Ca$_2$PI [No. 166] by evGW0 -> theoretical VBM–CBM gap 3.1 eV